DFT results

hexagonal hafnium diboride (HfB2) (space group P6/mmm), Be interstitial defect (Be_{i}) | r2SCAN (remark: not checked against measurements; may not be converged with the cell's size; it pushes an atom of B off its site) | solution energy of Be relative to bulk Be 6.44 eV
the reaction Al(C2H5)3* + RuCl4* → Al(C2H5)3Cl* + RuCl3* on Al/Ru-terminated RuAl(110) | r²SCAN+rVV10//rev-vdW-DF2 (remark: this method puts whole depositions too far uphill; a bond is so stretched that an adsorbate may be little more than its pieces; the slab's lower magnetic state isn't used) | reaction energy E_rxn, non-interacting separate adsorbates 1.34 eV
aq. ClO⁻ oxidation of SiH3-GeH3 (Si-Ge bond, cluster model for SiGe), one-step oxidation pathway at c_etchant = 1 M, model with 3 additional explicit H₂O | ωB97M-V/SMD//B3LYP-D4 (remark: this method missed its lab check; only the oxidant's O transfer was searched, and its Cl transfer may be much faster; ωB97M-V's barriers for Ge and SiGe are far above those from measured etch rates) | gas-phase electronic contribution to ΔG‡ at 25 °C -48.8 kJ/mol | implicit solvation contribution to the free energy barrier at 25 °C 47.3 kJ/mol | zero-point vibrational energy (ZPVE) contribution to the Gibbs energy of activation at 25 °C 9.5 kJ/mol | thermal correction to ΔH‡ at 25 °C (ZPE not included) -2.1 kJ/mol | entropy term (-TΔS) of the free energy barrier at 25 °C 56.1 kJ/mol
gallium(III) nitride (GaN), Ta-for-Ga substitution (Ta_{Ga}), net charge +2 e | r²SCAN + T-matrix (remark: not checked against measurements; the defect's scattering is probably a little low; a charged defect's resonance can depend on the cell's size) | lowest-lying phonon scattering resonance frequency, phase-shift derived, sharp or broad 3.5 THz
GeSe2 in non-crystalline form, one triplet O2 molecule, site of lowest insertion energy in one supercell, nearest atom of the unperturbed glass 3.32 Å from its center, tightest contact O–Ge 3.33 Å, thermal motion neglected | r²SCAN+rVV10 (remark: a learned potential made the glass; the search can miss sites where the gas takes an electron or reacts) | QTAIM charge of the molecule -0.09 e | molecular spin moment ratio μ_mol/μ_free 0.98 | bond length of the molecule 1.229 Å | maximum displacement d_max of any glass atom 0.10 Å | deformation energy of the glass 0.02 eV
Si2Cl6 on nickel-terminated δ-Ni2Si(100) (axes b < a < c) with a pre-existing PF3 coverage of 1.9 per nm², 1.05 nm² surface supercell | RPBE//rev-vdW-DF2 (remark: the same calculation in rev-vdW-DF2 missed its lab check on clean surfaces) | adsorption energy ΔE_ads (exothermic negative) 0.84 eV | change in E_ads with respect to the pristine surface (positive = less strongly bound) 0.57 eV
outward N diffusion step at the RhAl(110) surface terminated by Al and Rh, 1.3 × 10¹⁴ N atoms/cm², migration from the most favorable site 2.15–4.3 Å deep to the most favorable one no deeper than 2.15 Å | RPBE on rescaled rev-vdW-DF2 geometries (remark: not checked against measurements; not the effective barrier, as the route passes a lower minimum that would trap the atom) | energy of the saddle point relative to the starting site, without zero-point energy 0.29 eV
ScF3(100) slab at its fivefold-coordinated site, ligand transfer F* + AlCl(CH3)2 → CH3* + AlFCl(CH3), which hands CH3 to a top Sc atom (originally bonded to 5 F; already with 1 CH3 in place of as many F), surface unit cell of 1.62 nm² | r²SCAN+rVV10 (remark: this method missed its lab check on barriers; a higher saddle may lie on the way; a lower path may exist; other bonds change too; the product has a lower form) | max_(i<j) (Ej − Ei) along the reaction path, including desorption 4.18 eV